Calculated properties

We ran r²SCAN+rVV10 on ordered ScGa₀.₅Al₂.₅ (No. 123) and found that its density is 3.63 g/cm³, its energy above competing phases is 0 meV/atom, its cohesive energy is 4.27 eV/atom and its states at Fermi level is 0.30 per eV per atom. We ran r²SCAN on Be₃Au₄ (No. 123) and found that its density is 13.82 g/cm³, its cohesive energy is 3.67 eV/atom and its states at Fermi level is 0.236 per eV per atom.